DFT results

DD-r2SCAN predicts that the F-vacancy pair (F_O–V_O) in theta-aluminum(III) oxide (lowest-energy configuration for each charge state) (remark: not checked against measurements) has an Ω_rel at q = 0 of 1.0 Å³.
DFT-PBEsol gives a substitutional S impurity (S_W) in body-centered cubic wolfram (remark: this method missed its lab check) a V_rel of -1.8 Å³, a lower bound over defect orientations of the formation energy change per unit tensile biaxial strain in the (110) plane of 40 meV/%, an upper bound over defect orientations of the formation energy change per unit tensile biaxial strain in the (110) plane of 46 meV/%, a dE_f/dε for uniaxial stress ∥ [100] (ε > 0 in tension, min. over orientations) of 13 meV/% and a strain sensitivity of the defect formation energy under [100] uniaxial tensile stress, signed maximum over orientations of 21 meV/%.
DFT (r2SCAN) predicts that W on Si's site in TiSi2 (Fddd) (with a the shortest axis and c the longest) has a point-defect relaxation volume from a 192-site supercell calculation of 5.7 Å³, a shortest defect–Ti distance of 2.58 Å, an off-centre displacement of the W defect atom from its site of 0.23 Å and a Bader charge on the W point-defect atom of -0.28 e.
RPBE predicts that In replacing Si (In_Si) in alpha-moly disilicide (No. 139) (remark: not checked against measurements) has a V_rel of 9.6 Å³, a biaxial strain coefficient of the formation energy, (001) plane, tensile strain positive of -119 meV/% and a ∂E_form/∂ε for [100] uniaxial loading with free lateral relaxation, tensile strain positive of -45 meV/%.
DD-r2SCAN gives Co replacing Al (Co_Al) in zinc-blende aluminium arsenide (No. 216) (lowest-energy configuration for each charge state) (remark: not checked against measurements) a relaxation volume in charge state -1 with the Fermi level at the valence band maximum of -0.7 Å³, a relaxation volume in charge state -1 with the Fermi level at the conduction band minimum of 2.2 Å³, a biaxial strain coefficient of the formation energy ((001) plane, tensile strain positive) in charge state -1, Fermi energy at the valence-band maximum of 4 meV/% and a ∂E_form/∂ε for [110] uniaxial loading with free lateral relaxation, tensile strain positive, charge -1, Fermi energy at the VBM of 2 meV/%.
DFT (r2SCAN) predicts that the N-Zn pair (N_Si–Zn_Si) in diamond cubic elemental silicon (lowest-energy configuration for each charge state) has a relaxation volume in charge state -1 with the Fermi level at the valence band maximum of -19.6 Å³, a relaxation volume in charge state -1 with the Fermi level at the conduction band minimum of -16.8 Å³, a biaxial strain coefficient of the formation energy ((001) plane, tensile strain positive) in charge state -1, Fermi energy at the valence-band maximum of 150 meV/%, a lowest slope of formation energy vs. tensile strain among defect orientations, uniaxial stress along [110], charge -1, Fermi level at the valence band maximum of 48 meV/% and a max ∂E_form/∂ε for [110] uniaxial stress, tension positive, maximum taken over orientations, charge state q = -1, ε_F = VBM of 93 meV/%.
hybrid DFT (HSE06) predicts that the N-vacancy pair (N_O–V_O) in C-type yttrium sesquioxide (lowest-energy configuration for each charge state) (remark: not checked against measurements) has an Ω_rel at q = 0 of 3.7 Å³.
DFT (r2SCAN) predicts that Ru on Si's site in 4H-SiC (P63mc) (in its lowest form at each charge) (remark: not checked against measurements) has a relaxation volume in charge state -1 with the Fermi level at the valence band maximum of 6.1 Å³, a relaxation volume in charge state -1 with the Fermi level at the conduction band minimum of 5.7 Å³, a biaxial strain coefficient of the formation energy ((001) plane, tensile strain positive) in charge state -1, Fermi energy at the valence-band maximum of -77 meV/% and a ∂E_form/∂ε for [100] uniaxial loading with free lateral relaxation, tensile strain positive, charge -1, Fermi energy at the VBM of -31 meV/%.